Calculated properties

Within HSE06, Ba4Lu2Ti2O11 (barium lutetium titanium oxide) in Fmm2, No. 42 is found to have a net moment of 0.00 μB/atom.

Within vdW-DF-cx, LuAuOSe in Cmme, No. 67 is found to have a net moment of 0.00 μB/atom.

NiThSe (nickel thorium selenide) in P63/mmc, No. 194 was studied in r2SCAN, where its net moment equals 0.00 μB/atom.

Sr2ZnAs2 (strontium zinc arsenide) in Cmc21, No. 36 was studied in HSE06, where its net moment equals 0.00 μB/atom.

intermetallic Ti3Mn2 in I4/mmm, No. 139 was studied in r2SCAN, where its net moment equals 0.07 μB/atom.

Within r2SCAN, lithium hexafluoroaurate in P-31c, No. 163 is found to have a net moment of 0.00 μB/atom.

Within PBE, Y2Os3B5 (yttrium osmium boride) in C2, No. 5 is found to have a net moment of 0.00 μB/atom.

Cs3Lu2I9 in P-3m1 was studied in PBE, where its net moment equals 0.00 μB/atom.

Within PBE, Mn5Co7Si4 (manganese cobalt silicide) in P-43m, No. 215 is found to have a net moment of 1.12 μB/atom.

Within r2SCAN+rVV10, CuAl2Cl7 (copper aluminum chloride) in C2, No. 5 is found to have a net moment of 0.00 μB/atom.

Within HSE06, beta-BBO is found to have a net moment of 0.00 μB/atom.

Ba2Co2O5 in P4/mmm was studied in r2SCAN+U, where its net moment equals 0.00 μB/atom.

Rb2AgSbCl6 in Fm-3m, No. 225 was studied in r2SCAN+rVV10, where its net moment equals 0.00 μB/atom.

CsMn2Be2As3 (cesium manganese beryllium arsenide) in R-3m, No. 166 was studied in r2SCAN+rVV10, where its net moment equals 0.00 μB/atom.

ordered Ta0.5Nb0.5SBr in Cm, No. 8 was studied in optB86b-vdW, where its net moment equals 0.00 μB/atom.

Ba2Pd2Ge (barium palladium germanide) in Fdd2, No. 43 was studied in r2SCAN, where its net moment equals 0.00 μB/atom.

CsFeCuAs2 (cesium iron copper arsenide) in P4/nmm, No. 129 was studied in r2SCAN, where its net moment equals 0.00 μB/atom.

Within r2SCAN+rVV10, vanadium tetrachloride in P-43m, No. 215 is found to have a net moment of 0.00 μB/atom.

Within r2SCAN, Cu2HgGeS4 in Pc, No. 7 is found to have a net moment of 0.00 μB/atom.

Fe3TiTe4 (iron titanium telluride) in P-43m, No. 215 was studied in r2SCAN, where its net moment equals 0.00 μB/atom.

Within r2SCANh, BaCd2Sb2 (barium cadmium antimonide) in P-3m1, No. 164 is found to have a net moment of 0.00 μB/atom.

NaTl2LuF6 (sodium thallium lutetium fluoride) in Pmma, No. 51 was studied in r2SCAN, where its net moment equals 0.00 μB/atom.

lutetium oxyfluoride in Pca21, No. 29 was studied in r2SCAN, where its net moment equals 0.00 μB/atom.

Li3Ni3Ge2 in P-4m2 was studied in r2SCAN, where its net moment equals 0.00 μB/atom.

Within r2SCAN, VSiB in Cmcm, No. 63 is found to have a net moment of 0.00 μB/atom.

Within r2SCAN+rVV10, ditellurium iodide in P4/mmm, No. 123 is found to have a net moment of 0.00 μB/atom.

Al2SnO4 (aluminum tin oxide) in Ama2, No. 40 was studied in r2SCAN+rVV10, where its net moment equals 0.00 μB/atom.

Within r2SCAN, Cs2PoF6 in Fm-3m is found to have a net moment of 0.00 μB/atom.

Within r2SCAN, LaGdSb (lanthanum gadolinium antimonide) in I4/mmm, No. 139 is found to have a net moment of 3.00 μB/atom.

Cs2CeI6 in Fm-3m was studied in r2SCAN+rVV10, where its net moment equals 0.00 μB/atom.

Within r2SCAN, LaYCu2Ge2H2 in P-3m1, No. 164 is found to have a net moment of 0.00 μB/atom.

Within r2SCAN+rVV10, Ra3(O2)F4 in P21/c, No. 14 is found to have a net moment of 0.00 μB/atom.